{"formula": "reaction SiH3CH3* → CH3* + SiH3* on Si-terminated CoSi2(111) precovered with 5.4 CH3 per nm²", "case": "1.12 nm² cell", "xc": "harmonic transition-state theory on r²SCAN+rVV10//rev-vdW-DF2", "remark": "the same calculation in rev-vdW-DF2 missed its lab check on clean surfaces' barriers; the surface itself rearranges", "log10 of the forward rate constant in s⁻¹ (200 °C)": -9.0, "log10 of the forward rate constant in s⁻¹ (300 °C)": -5.5, "log10 of the forward rate constant in s⁻¹ (400 °C)": -3.1, "log10 of the reaction probability per collision from the gas (300 °C, if the layer doesn't block it)": -18.0}
{"formula": "reaction Zr(CH3O)* → Zr* + CH3O* on Si-terminated ZrSi2(021) (axes c < a < b)", "xc": "harmonic transition-state theory on r²SCAN+rVV10//rev-vdW-DF2", "remark": "the same calculation in rev-vdW-DF2 missed its lab check on barriers; a much lower path may exist", "log10 of the forward rate constant in s⁻¹ (200 °C)": -7.0, "log10 of the forward rate constant in s⁻¹ (300 °C)": -3.8, "log10 of the forward rate constant in s⁻¹ (400 °C)": -1.5, "log10 of the backward rate constant in s⁻¹ (300 °C, per site at unit coverages)": 0.9}
{"formula": "the reaction AlH(CH3)F* → AlH(CH3)* + F* on Al/Ru-terminated RuAl(110)", "xc": "harmonic transition-state theory on rev-vdW-DF2", "remark": "this method missed its lab check on barriers", "log10 of the forward rate constant in s⁻¹ (200 °C)": 8.5, "log10 of the forward rate constant in s⁻¹ (300 °C)": 9.5, "log10 of the forward rate constant in s⁻¹ (400 °C)": 10.1, "log10 of the backward rate constant in s⁻¹ (300 °C, per site at unit coverages)": 13.1, "log10 of the reaction probability per collision from the gas (300 °C)": 0.0}
{"formula": "H–N bond scission of NH* to H* + N* over the Al termination of Ni2Al3(10-11)", "xc": "harmonic transition-state theory on optB88-vdW//rev-vdW-DF2", "remark": "the same calculation in rev-vdW-DF2 missed its lab check on barriers", "log10 of the forward rate constant in s⁻¹ (200 °C)": 0.0, "log10 of the forward rate constant in s⁻¹ (300 °C)": 2.3, "log10 of the forward rate constant in s⁻¹ (400 °C)": 4.0, "log10 of the backward rate constant in s⁻¹ (300 °C, per site at unit coverages)": -3.5}
{"formula": "dissociation of Ir(acac)3* into Ir(acac)2* and acac* on Ir(211) with 5.5 preadsorbed H atoms per nm²", "case": "1.82 nm² cell, acac: acetylacetonate", "xc": "harmonic transition-state theory on optB88-vdW//rev-vdW-DF2", "remark": "the same calculation in rev-vdW-DF2 missed its lab check on clean surfaces' barriers; DFT didn't follow the whole path; may be too fast, as any rise to the separated fragments isn't counted", "log10 of the forward rate constant in s⁻¹ (200 °C)": 2.3, "log10 of the forward rate constant in s⁻¹ (300 °C)": 4.4, "log10 of the forward rate constant in s⁻¹ (400 °C)": 5.9}
{"formula": "reaction Al(CH3)2Cl* → Al(CH3)Cl* + CH3* on Al-terminated γ-TiAl(110) precovered with 3.7 CH3CH(CH3)O per nm²", "case": "1.37 nm² cell", "xc": "harmonic transition-state theory on RPBE//rev-vdW-DF2", "remark": "an adsorbed state may be short-lived; the layer rearranges into a higher form than its reference, and a lower one may exist; the search may have missed a lower arrangement of the layer; no saddle, as the path falls straight to the products; may be too fast, as any rise to the separated fragments isn't counted; the reactant is unbound in this method, so this means little", "log10 of the forward rate constant in s⁻¹ (200 °C)": -4.1, "log10 of the forward rate constant in s⁻¹ (300 °C)": -1.7, "log10 of the forward rate constant in s⁻¹ (400 °C)": 0.0}
{"formula": "reaction Pt(CH2CHCH2)2* + H* → Pt(CH2CHCH2)* + CH3CHCH2* on Si-terminated PtSi(011) (axes b < a < c) precovered with 2.5 H per nm²", "case": "1.58 nm² cell", "xc": "harmonic transition-state theory on optB88-vdW//rev-vdW-DF2", "remark": "the same calculation in rev-vdW-DF2 missed its lab check on clean surfaces' barriers; the barrier may be too low, as DFT didn't follow the whole path; DFT didn't follow the whole path; may be too fast, as any rise to the separated fragments isn't counted", "log10 of the forward rate constant in s⁻¹ (200 °C, per site at unit coverages)": -4.9, "log10 of the forward rate constant in s⁻¹ (300 °C, per site at unit coverages)": -1.7, "log10 of the forward rate constant in s⁻¹ (400 °C, per site at unit coverages)": 0.5}
{"formula": "the reaction H2O* + Br* → HBr* + OH* on Mo(321) precovered with 6.3 Br per nm²", "case": "1.11 nm² cell", "xc": "harmonic transition-state theory on RPBE//rev-vdW-DF2", "remark": "the saddle has no imaginary mode on a rigid slab; the saddle is mainly another motion than the bond's breaking", "log10 of the forward rate constant in s⁻¹ (200 °C, per site at unit coverages)": 4.9, "log10 of the forward rate constant in s⁻¹ (300 °C, per site at unit coverages)": 6.3, "log10 of the forward rate constant in s⁻¹ (400 °C, per site at unit coverages)": 7.2, "log10 of the backward rate constant in s⁻¹ (300 °C, per site at unit coverages)": 6.9}